crystal & space group & case & functional & remark & result \\
\hline
Sn_4 on TiN(111):NH, with NH in all sites of the next N layer & - & lowest-energy isomer identified, without surface reaction & RPBE & the same calculation in r2SCAN+rVV10 missed its lab check; a lower flat form between the capping groups may have been missed; an idealized termination & cluster binding energy per atom vs. separated adatoms on the surface (positive = bound) 0.43 eV; binding energy of one atom to the rest of the adsorbed cluster, relative to an isolated adatom (positive if bound) 1.41 eV; Eb = (E_slab + n E_atom − E_cluster/slab)/n 2.14 eV; energy to split into supported clusters of 2 and 2 atoms 2.75 eV \\
gas-phase reaction PdBr → Pd + Br & - & - & a collision-limit estimate on r²SCAN-D4//PBE0-D3(BJ) & not checked against measurements & log10 of an upper bound on the high-pressure rate constant in s⁻¹ at 200 °C -15.9; log10 of an upper bound on the high-pressure rate constant in s⁻¹ at 300 °C -10.7; log10 of an upper bound on the high-pressure rate constant in s⁻¹ at 400 °C -7.1 \\
the gas-phase dissociative ionization e⁻ + ZnH(NEt2) → ZnH + NEt2⁺ (rearranged) + 2 e⁻ & - & - & CCSD(T)//ωB97X-D3(BJ) & not checked against measurements & 0 K thermochemical threshold energy 8.46 eV \\
wurtzite AlN & P63mc & interstitial Na, charge +1, no free-carrier scattering, averaged over directions & PBEsol (partly with r²SCAN force constants) + T-matrix and Boltzmann transport & the same calculation in r2SCAN missed its lab check on dopants that give free carriers; the defect's scattering is probably a little low & defect concentration for a 10% reduction in lattice thermal conductivity at 300 K 1.2e+19 per cm³; defect concentration for a 50% reduction in lattice thermal conductivity at 300 K 1.9e+20 per cm³ \\
the gas-phase dissociative ionization e⁻ + MoO(NMe2)2 → MoO(NMe2)⁺ + NMe2 + 2 e⁻ & - & - & ωB97M-V//ωB97X-D3(BJ) & not checked against measurements & 0 K thermochemical threshold energy 10.40 eV \\
nitrogen substituting for oxygen in amorphous indium gallium zinc oxide (In:Ga:Zn = 2:1:3) & - & at the oxygen site bound to zinc at 1.98 and 2.08 Å and to indium at 2.17 and 2.22 Å prior to defect formation & r²SCAN & a learned potential made the glass; not checked against measurements, and a related check on crystals missed; one site in one model & O vacancy filling energy relative to ½N₂ (q = 0 empty, q = -1 filled, EF at the CBM, negative if exothermic) 0.33 eV; O vacancy filling energy relative to ½N₂ (q = +2 empty, q = -1 filled, EF at the CBM, negative if exothermic) 1.09 eV \\
SiMe3(NHSiMe3) adsorbed on bare Pt(111) & - & coverage 0.94 per nm², reacted: split into Si2C5H16N (on Pt) and CH3 (on Pt), 1 Si-C bond opened & r²SCAN+rVV10 & this method missed its lab check; other products may be lower & reactive chemisorption energy, gas-phase reference (negative = exothermic) -2.51 eV \\
In-Ga-Zn oxide (amorphous, 1:1:2 metal atomic ratio) & - & Ga atom (bonded to 4 O; 3.55 Å from the defect) at an O vacancy holding one H (charge +1; as H on metal; the missing O was bonded to 1 In, 1 Ga and 2 Zn; nearest metals In at 2.0 Å, Zn at 2.3 Å, Zn at 2.4 Å, Ga at 2.7 Å and Zn at 3.5 Å) & HSE06 on r²SCAN geometries & such values missed their lab check; a learned potential made the glass; includes a lasting rearrangement of the glass & ⁷¹Ga quadrupole coupling C_Q (eQV_zz/h) 12.5 MHz \\
3-atom rhodium cluster supported on β-Si₃N₄(101̄0) bearing 4.5 NH₂ and 4.5 NH per square nanometre & - & adsorption only, no surface reaction & rev-vdW-DF2 & the same calculation in r2SCAN+rVV10 missed its lab check; may include a change of the surface itself; the flat form isn't level & energy of the heaped or upright form less the flat-lying form 0.03 eV \\
Al_In-H complex near the a-Al₂O₃/a-In₃GaZn₂O₈ interface & - & 0.1 Å into the a-Al₂O₃ from interface 1 & TASK & one site in one model; one charge is only metastable; the glass itself may hold the carrier; its depth differs with its charge; the same calculation in HSE06 missed its lab check & Fermi level above the amorphous In₃GaZn₂O₈ VBM at which charge states +3 and +2 have equal formation energy -0.24 eV \\
Al₀.₆₇Sc₀.₃₃N (wurtzite), Lu content 12.5% of cation sites & - & stress-free, one Al₂₆Sc₁₆Lu₆N₄₈ SQS, homogeneous ferroelectric reversal along the path through the layered-hexagonal nonpolar reference & r²SCAN+rVV10 & this method missed its lab check; real films switch at far lower fields & homogeneous-switching coercive field from the path's steepest slope, forward 10.3 MV/cm; Ec (intrinsic, max. path slope, backward) 10.0 MV/cm \\
reaction Rh(cod)Cp(g) + 69/4 O2(g) → Rh(s) + 13 CO2(g) + 17/2 H2O(g) & - & cod: 1,5-cyclooctadiene & ωB97M-V with measured sublimation enthalpies & this method missed its lab check & enthalpy change of the reaction at 298 K -75.16 eV \\
adsorbed CH₂CHCCH on Al-terminated θ-CuAl₂(001) & - & - & rev-vdW-DF2 & - & ZPE change on adsorption 0.02 eV; Bader charge on the adsorbate (net) -2.61 e; change in work function due to adsorption of one adsorbate per 1.46 nm² 0.09 eV; largest harmonic frequency of the adsorbed species 2993 1/cm \\
cubic rocksalt (B1) AlN with magnesium and molybdenum substituting 12.5% and 4.17% of the cations, respectively & - & no applied stress, one SQS realization with cell contents Al₄₀Mg₆Mo₂N₄₈ & r²SCAN+rVV10 & - & mean Al charge state from Bader partitioning, positive for electron loss 2.54 e; mean Mg charge state from Bader partitioning, positive for electron loss 1.72 e; mean Mo charge state from Bader partitioning, positive for electron loss 2.39 e; mean N charge state from Bader partitioning, positive for electron loss -2.43 e \\
In-Ga-Zn oxide (amorphous, 2:1:2 metal atomic ratio) & - & defect-free & r²SCAN with semicore states & such values missed their lab check, which had only other elements; a learned potential made the glass & site- and sample-averaged magnitude of the quadrupolar coupling C_Q for ¹¹⁵In (4 quenched samples) 217 MHz; mean absolute ¹¹⁵In quadrupolar coupling constant C_Q (minimum of 4 quenched samples) 209 MHz; site-averaged absolute QCC (C_Q) of In-115, maximum among 4 quenched structures 226 MHz; scatter (1σ) of the mean size of the quadrupole coupling C_Q of ¹¹⁵In (over 4 quenched samples) 8 MHz \\
wurtzite GaN:Hf with 6.25% cation-site substitution and 2.08% of cation sites vacant for charge compensation & - & zero pressure, one Ga₄₄Hf₃N₄₈ SQS, single-domain state & PBEsol & not checked against measurements & piezoelectric stress constant e33 0.89 C/m²; piezoelectric stress constant e31 -0.38 C/m²; piezoelectric stress constant e15 -0.29 C/m²; effective e31 of a clamped film -0.64 C/m² \\
reaction NbO(OH)₃(g) + e⁻ → Nb(OH)₃⁺(g) + O⁻(g) + e⁻ & - & - & r²SCAN-D4//ωB97X-D3(BJ) & not checked against measurements & 0 K thermochemical threshold energy 12.77 eV \\
one arsenic atom incorporated on the nickel sublattice of NiSi₂ at 0.7 Å below the silicon-terminated (111) face & - & arsenic relaxes away from the ideal site & r²SCAN+rVV10 on rescaled rev-vdW-DF2 geometries & the same calculation in rev-vdW-DF2 missed its lab check on pure metals & As_Ni defect formation energy with chemical potentials from gas-phase AsH₃ minus 3/2 H₂ for As and the ferromagnetic elemental solid for Ni 0.66 eV; segregation energy E_seg with respect to the same type of site at a depth of 3.8 Å (negative if this site is favoured) -3.59 eV \\
electron-impact cracking of MoHF₂ gas to MoF₂⁺ + H + 2e⁻ & - & - & PBE0-D3(BJ)//ωB97X-D3(BJ) & not checked against measurements & 0 K thermochemical threshold energy 11.37 eV \\
W & Pm3̄n & interstitial H (Hᵢ), a further low-energy defect structure, 4 W adjacent to the H atom, which lies 1.79 Å from the closest ideal W site & PBEsol on rescaled r²SCAN geometries & not checked against measurements & energy above the r2SCAN ground-state configuration (H coordinated by 4 W, ZPE not included) 0.24 eV \\
SiC (polytype 4H, P63mc) with 3.8×10²⁰ cm⁻³ of Ge impurities at 0.781% occupancy of the C sublattice & - & periodic array of neutral dopants, site beside 4 Si (quasi-cubic), at the undoped r2SCAN lattice, site symmetry 3m & r²SCAN & not checked against measurements; another form is close in energy, and other methods may prefer it & mean NN distance dNN of Ge 2.163 angstrom; minimum nearest-neighbor bond length d_min of Ge 2.162 angstrom; largest first-shell Ge–neighbor separation 2.164 angstrom; Ge off-center displacement 0.02 angstrom; average bond length of the replaced host atom before doping 1.887 angstrom; average relative change in lattice parameter for an unconstrained cell 0.210 % \\
a-Al₂O₃ (7.2 OH/nm²) & - & reaction Mo(CO)6 → Mo(CO)5* + CO at a full inhibitor layer of 2,2,6,6-tetramethyl-3,5-heptanedione (enol) (bound by Hthd + OH* → C11H19O2* + H2O; 1.8 per nm²), less one molecule per cell,, A = 1.11 nm², P = 10 Pa & transition-state theory on optB88-vdW//r²SCAN+rVV10 & not checked against measurements; one patch of a glass that a learned potential made; the slab has a lower form; with estimated vibrations & Arrhenius activation energy for reaction from the adsorbed state (250 °C) 1.06 eV; log10 of the first-order rate constant for reaction of the adsorbed species, in s⁻¹, at 250 °C 1.5; base-10 logarithm of the reverse rate coefficient in s⁻¹ at 250 °C 6.3; log10 of the probability of reaction per gas-surface collision at 250 °C -7.4 \\
bare (1̄11)-oriented monoclinic ZrO₂ surface & - & ordered monolayer of the sulfonic acid C8H18O3S (R-SO3H → RSO3* + H*, R = octyl, H* on a surface anion), 2.25 × 10¹⁴ molecules/cm², 1 per cell & r²SCAN+rVV10 on rev-vdW-DF2 geometries & not checked against measurements & energy change per molecule on reaction of the gas with the uncoated surface (negative if energy is released) -3.84 eV \\
an isolated pair of neutral Ca and Pd atoms & - & lowest electronic state found, spin-unrestricted & scalar-relativistic Hartree-Fock & unlike r2SCAN's & number of unpaired electrons (nα − nβ) at r = 0.4 Å 2; number of unpaired electrons (nα − nβ) at r = 0.45 Å 2 \\
gaseous Pd(CO)4 & - & name: tetracarbonylpalladium & ωB97M-V//ωB97X-D3(BJ) & - & carbon 2p content of the orbital containing the added electron in the fragmented negative ion 65 %; oxygen 2p content of the orbital containing the added electron in the fragmented negative ion 22 %; fraction of the fragmented anion's excess-electron orbital lying outside the occupied free-atom shells 13 %; √⟨r²⟩ for the orbital holding the added electron in the fragmented anion 2.5 angstrom \\
Si₀.₅Ge₀.₅(100)(2×1) with one H per dimer atom, after H-to-F exchange of 6.5 H/nm² & - & reaction H(surface) + 1/2 F2(g) → F(surface) + 1/2 H2(g), A = 1.23 nm² per surface cell & rev-vdW-DF2//r²SCAN+rVV10 & r2SCAN+rVV10 missed its lab check on metals; a rebuilt layer, which a real surface needn't reach; one random arrangement of the alloy & average reaction energy from zero to this coverage -3.53 eV \\
gas-phase insertion SiH(N(CH3)2)3 + SiH2 → CH3N(CH3)Si(N(CH3)2)(SiH3)N(CH3)CH3 & - & - & ωB97X-D3(BJ) & - & Si–H interatomic distance for the bond that reacts in the first reactant 1.49 angstrom; Mayer's bond order for the reacting silicon-hydrogen bond in the first-listed reactant 0.97; first reactant's Hirshfeld charge on silicon 0.41 e \\
Mo(HF)(NH)F on Mo/N-terminated β-Mo₂N(001) & - & - & RPBE//rev-vdW-DF2 & the same calculation in rev-vdW-DF2 missed its lab check; some starts fell apart, so it may be short-lived & formation energy referenced to solid Mo and gas-phase HF, NH₃ and H₂ -0.84 eV \\
polar orthorhombic Hf₀.₅Zr₀.₅O₂ (space group 29) with cation-site Gd at 6.25% and compensating O vacancies on 1.56% of the O sublattice & - & biaxially strained (+2%) (111) film, single Hf₁₅Zr₁₅Gd₂O₆₃ SQS, coherent polarization reversal through the tetragonal structure & HSE06 on r²SCAN+rVV10 geometries & not checked against measurements; the tetragonal structure is distorted & ferroelectric switching barrier 35.3 meV per formula unit \\
O vacancy adjacent to the Si(001)/SiO₂ interface in model 2 & - & 1.4 Å into the amorphous SiO2 from interface 1, total charge 0, reaction: Si-Si + H2O → Si-OH + H-Si & HISS & one path at one site in one model; not checked against measurements & transition-state energy relative to the isolated neutral site and gas-phase H₂O 1.30 eV; FS energy referenced to the separated reactants, neutral site and gas-phase H₂O -1.18 eV \\
hydrogen-terminated silicon (110) surface with one H atom on each topmost Si & - & reaction Si-H* + SiMe3(NMe2) → Si-SiMe3* + HNMe2 (SiMe3(NMe2) = (dimethylamino)trimethylsilane), slab cell with a surface area of 1.25 nm² & HSE06-D3(BJ)//r²SCAN+rVV10 & r2SCAN+rVV10 missed its lab check on barriers; a higher saddle may lie on the way; the saddle covers only part of the step & ΔE‡ (from the adsorbed state) 1.56 eV; transition-state energy relative to the separated reactants 1.04 eV \\
Ir(acac)(CO)2 adsorbed on Al/Ir-terminated IrAl(110) & - & acac: acetylacetonate & rev-vdW-DF2 & this method missed its lab check on binding energies & harmonic ΔG_ads at 200 °C, 10 Pa -1.23 eV; harmonic ΔG_ads at 300 °C, 10 Pa -0.93 eV; harmonic ΔG_ads at 400 °C, 10 Pa -0.63 eV \\